Simulation summary

formula & system & functional & remark & initial-state O 1s binding energy relative to the average for oxygen in the defect-free film [eV] & ΔEB(O 1s, initial state) with respect to the same site in the defect-free cell [eV] \\
\hline
amorphous gallium zinc oxide with an atomic Ga:Zn ratio of 1:1 & O atom (bonded to 2 Ga and 1 Zn; 3.58 Å from the defect) at an O vacancy (charge 0; the missing O was bonded to 2 Ga and 1 Zn; nearest metals Ga at 1.4 Å, Zn at 1.8 Å, Ga at 2.1 Å, Ga at 3.3 Å and Zn at 3.3 Å) & r²SCAN & not checked against measurements; a learned potential made the glass; with the core hole its sign may differ & 0.02 & -0.04 \\
a-InGaZnO4 at a low density of 5.53 g/cm³ & O atom (bonded to 1 In, 1 Ga and 1 Zn; 2.74 Å from the defect) at an O vacancy (charge 0; the missing O was bonded to 1 In, 1 Ga and 2 Zn; nearest metals Ga at 1.6 Å, Zn at 1.8 Å, In at 2.2 Å, Zn at 2.6 Å and Ga at 3.5 Å) & r²SCAN & not checked against measurements; a learned potential made the glass; with the core hole its sign may differ & -0.36 & 0.01 \\
amorphous 2:1:1 indium-gallium-zinc oxide & O atom (bonded to 4 In; 3.12 Å from the defect) at interstitial H (charge +1; as a hydroxyl; nearest metals Zn at 2.5 Å, Ga at 2.5 Å, In at 2.6 Å, Ga at 2.7 Å and In at 2.8 Å) & r²SCAN & not checked against measurements; a learned potential made the glass; without the cell's charged background, about 0.2 eV higher per unit of positive charge; with the core hole its sign may differ & -0.33 & 0.07 \\
amorphous In-Ga-Zn oxide (In:Ga:Zn = 3:1:2) & O atom (bonded to 2 In and 1 Ga; to 2 In, 1 Ga and 1 Zn without the defect; 3.66 Å from the defect) at an O vacancy (charge +2; the missing O was bonded to 1 In, 1 Ga and 2 Zn; nearest metals Zn at 2.6 Å, Zn at 2.9 Å, Ga at 3.1 Å, In at 3.1 Å and In at 3.4 Å) & r²SCAN & not checked against measurements; a learned potential made the glass; includes a lasting rearrangement of the glass; without the cell's charged background, about 0.2 eV higher per unit of positive charge; with the core hole its sign may differ & -0.01 & -0.02 \\
amorphous 1:3:6 indium-gallium-zinc oxide & O atom (bonded to 1 Ga and 3 Zn; 3.95 Å from the defect) at interstitial H (charge +1; as a hydroxyl; nearest metals Zn at 2.5 Å, Zn at 2.7 Å, In at 2.7 Å, Zn at 2.7 Å and Ga at 2.8 Å) & r²SCAN & not checked against measurements; a learned potential made the glass; includes a lasting rearrangement of the glass; without the cell's charged background, about 0.2 eV higher per unit of positive charge; with the core hole its sign may differ & -0.20 & -0.10 \\
amorphous 1:1:4 indium-gallium-zinc oxide & O atom (bonded to 2 In, 1 Ga and 1 Zn; 3.99 Å from the defect) at an O vacancy (charge 0; the missing O was bonded to 1 Ga and 2 Zn; nearest metals Zn at 1.5 Å, Ga at 1.6 Å, Zn at 1.8 Å, Zn at 3.4 Å and In at 3.6 Å) & r²SCAN & not checked against measurements; a learned potential made the glass; with the core hole its sign may differ & 0.49 & -0.06 \\
amorphous In-Ga-Zn oxide (In:Ga:Zn = 1:1:2) & O atom (bonded to 1 In, 1 Ga and 1 Zn; 2.77 Å from the defect) at an O vacancy (charge 0; the missing O was bonded to 2 Ga and 1 Zn; nearest metals Ga at 1.4 Å, Ga at 1.4 Å, Zn at 2.1 Å, In at 3.1 Å and Zn at 3.2 Å) & r²SCAN & not checked against measurements; a learned potential made the glass; with the core hole its sign may differ & -0.31 & 0.03 \\
amorphous In-Ga-Zn oxide (In:Ga:Zn = 2:1:3) & O atom (bonded to 3 In; to 3 In and 1 Zn without the defect; 3.37 Å from the defect) at an O vacancy holding one H (charge -1; as H on metal; the missing O was bonded to 1 In, 2 Ga and 1 Zn; nearest metals Ga at 1.3 Å, In at 1.7 Å, Zn at 2.7 Å, Ga at 3.1 Å and Zn at 3.3 Å) & r²SCAN & not checked against measurements; a learned potential made the glass; metals trap two of the electrons, and in HSE06 such forms are almost never as stable as charge +1; without the cell's charged background, about 0.2 eV higher per unit of positive charge; with the core hole its sign may differ & -0.28 & -0.15 \\
amorphous indium gallium oxide with an atomic In:Ga ratio of 2:1 & O atom (bonded to 2 In and 2 Ga; 3.80 Å from the defect) at interstitial H (charge -1; as a hydroxyl; nearest metals Ga at 2.3 Å, In at 2.6 Å, Ga at 2.7 Å, In at 3.0 Å and Ga at 3.5 Å) & r²SCAN & not checked against measurements; a learned potential made the glass; it may ionize in a larger cell; metals trap two of the electrons, and in HSE06 such forms are almost never as stable as charge +1; includes a lasting rearrangement of the glass; without the cell's charged background, about 0.2 eV higher per unit of positive charge; with the core hole its sign may differ & 0.71 & 0.04 \\
amorphous 1:3:2 indium-gallium-zinc oxide & O atom (bonded to 2 Ga and 1 Zn; 3.34 Å from the defect) at an O vacancy (charge 0; the missing O was bonded to 2 Ga and 1 Zn; nearest metals Ga at 1.6 Å, Ga at 1.7 Å, Zn at 1.8 Å, Ga at 3.7 Å and Zn at 3.9 Å) & r²SCAN & not checked against measurements; a learned potential made the glass; with the core hole its sign may differ & -0.20 & 0.05 \\
amorphous In-Zn oxide (In:Zn = 2:1) & O atom (neighbours In at 2.09 Å (which has 4 O), In at 2.15 Å (6 O), In at 2.16 Å (3 O); 2.3 Å from the defect) at an O vacancy (charge 0; the missing O was bonded to 2 In and 2 Zn; nearest metals In at 1.7 Å, Zn at 2.2 Å, In at 2.4 Å, Zn at 2.6 Å and Zn at 3.3 Å) & r²SCAN & not checked against measurements; a learned potential made the glass; with the core hole its sign may differ & 0.28 & 0.38 \\
amorphous 2:2:1 indium-gallium-zinc oxide & O atom (bonded to 2 In, 1 Ga and 1 Zn; 3.92 Å from the defect) at interstitial H (charge -1; as a hydroxyl; nearest metals In at 2.6 Å, In at 2.6 Å, In at 2.8 Å, Zn at 3.1 Å and In at 3.2 Å) & r²SCAN & not checked against measurements; a learned potential made the glass; metals trap two of the electrons, and in HSE06 such forms are almost never as stable as charge +1; includes a lasting rearrangement of the glass; without the cell's charged background, about 0.2 eV higher per unit of positive charge; with the core hole its sign may differ & -0.08 & -0.03 \\